formula, symmetry, case, theory, remark, result, measured
Sr2YSbO6, C2/m, -, r²SCAN, -, hydrogenic donor ionization energy ED 27.55 meV; donor Bohr radius 14.5 Å; total (electronic + ionic) dielectric constant ε0 for screening of a point charge 17.8, -
CaO4Sr, C2, -, r²SCAN, -, ΔEf -2.12 eV/atom, -
La2ScNi2, R-3, -, r²SCAN, -, ΔEf -0.26 eV/atom, -
"silver (100) coated in sequence with ZnO, NiO and MgO at −1.2% strain", -, -, VASP (PBE+U), -, surface work function 3.32 eV; E_ord 59.4 meV; ideal work of adhesion 0.314 J/m^2, -
GeN3Ti4, P6_3/mmc, -, r²SCAN, -, ΔEf -1.62 eV/atom, -
"aluminum-doped 4H-SiC with a doping concentration of 10^20.23 cm⁻³, grown at 2175 °C, an anion share of 1 and a hydrogen pressure of 10^−1 bar", -, -, HSE06 defect energies in mass action, "hydrogen from H2 or its compound with the anion, whichever gives it the lower chemical potential", log10 of the p-type carrier density in 1/cm³ 19.26; log₁₀ of the solute saturation concentration in cm⁻³ 20.28; supersaturation (μ − μ_sat) -0.0429 eV, -
pre-perovskite lead(II) titanate, -, Al_Ti, "the study of a defect (r²SCAN, against HSE06's band edges, with one trapped carrier's self-interaction removed)", -, classical barrier for nonradiative carrier capture 0.59 eV; hν_max of the emission band 1.59 eV; ΔEf of the defect at midgap under optimal growth conditions for its formation 0.26 eV, -
Cs4Mo3O10(OH)2, P-1, -, r²SCAN, -, mean atomic volume 20.1 Å³ per atom, -
"WS2 with 10^20.68 niobium dopant atoms per cubic centimetre, synthesized at 950 °C with the anion share set to 0.9", -, -, VASP (PBEsol with hybrid band edges), an upper limit, log10 of the compensating charge concentration in cm⁻³ 12, -
cubic (3C) AlN film 10 microns thick with a dopant density of 4 x 10^16 cm^-3, -, -, GGA-PBEsol, -, energy relative to the constituent binaries 22.7 meV atom⁻¹, -
"InAs with 47% GaAs, doped with 10^18.55 cm⁻³ Be, grown at 750 °C with anion share 0.7", -, -, our DFT code (r²SCAN), -, log10 of the p-type carrier density in 1/cm³ 18.55; thermal ionisation energy of the acceptor 0.0173 eV; supersaturation (μ − μ_sat) -0.522 eV, -
calcium carbodiimide (CaCN2), Pnma, -, r²SCAN, -, ΔEf -1.02 eV/atom, CaCN2 (R-3m): formation enthalpy = -352 kJ/mol (298 K)